{"formula": "NaLaO2", "sg": "I41/amd", "case": "(001) face, slab thickness = 8.5 Å", "xc": "DFT (PBEsol)", "ionisation energy [eV]": 3.3}
{"formula": "delafossite AgGaO2", "sg": "R-3m", "case": "(11-20) face, slab thickness = 7.5 Å", "xc": "DFT-LDA", "ionisation energy [eV]": 5.6}
{"formula": "CdCl2", "sg": "R-3m", "case": "atomically thin sheet, 3L", "xc": "HSE06@PBE", "ionisation energy [eV]": 8.9}
{"formula": "MgZnSe2", "case": "(11-20) thin film, approximately 8 Å thick, with Te on the outermost Se sites", "xc": "revPBE", "ionisation energy [eV]": 5.8}
{"formula": "HfO2", "sg": "Pbca", "case": "(001) face, slab thickness = 5.0 Å", "xc": "MS2", "ionisation energy [eV]": 7.5}
{"formula": "rutile SnO2", "sg": "P42/mnm", "case": "(110) surface, 6.8 Å film", "xc": "DFT (PBEsol)", "ionisation energy [eV]": 7.8, "measured": "SnO2 (P42/mnm): ionisation energy = 7.9 eV (valence band maximum relative to vacuum)"}
{"formula": "zinc-blende MgSe", "sg": "F-43m", "case": "(110) surface, 8.4 Å film", "xc": "HSE06@PBE", "ionisation energy [eV]": 7.0}
{"formula": "3C-SiC", "sg": "F-43m", "case": "(110) face, slab thickness 6.2 Å, H-passivated", "xc": "HSE06@PBE", "ionisation energy [eV]": 5.8}
{"formula": "rock-salt RbF", "sg": "Fm-3m", "case": "(001) surface, 8.6 Å film", "xc": "SCAN", "ionisation energy [eV]": 6.1}
{"formula": "Sb4Se3Te3", "sg": "Cm", "case": "atomically thin sheet, 3L", "xc": "r2SCAN+rVV10", "remark": "doubtful", "ionisation energy [eV]": 4.6}
{"formula": "PbO", "sg": "P4/nmm", "case": "atomically thin sheet, 1L", "xc": "r2SCAN+rVV10", "ionisation energy [eV]": 5.0}
{"formula": "CuPt-ordered Ga2PAs", "case": "(11-20) face, slab thickness = 5.9 Å", "xc": "PBEsol+D3(BJ)", "ionisation energy [eV]": 5.2}
{"formula": "gamma-Y2Si2O7", "case": "(010) face, slab thickness = 16.2 Å", "xc": "DFT (PBEsol)", "ionisation energy [eV]": 6.5}
{"formula": "cotunnite-type BaH2", "case": "(010) face, slab thickness = 8.2 Å", "xc": "r2SCAN meta-GGA", "ionisation energy [eV]": 4.0}
{"formula": "Na2TaNbO6", "sg": "R-3", "case": "(11-20) face, slab thickness = 11.1 Å", "xc": "DFT (PBE)", "ionisation energy [eV]": 6.4}
{"formula": "ZnO", "sg": "F-43m", "case": "(110) surface, 6.5 Å film", "xc": "DFT (PBEsol)", "ionisation energy [eV]": 6.0, "measured": "ZnO (P63mc): ionisation energy = 7.92 eV"}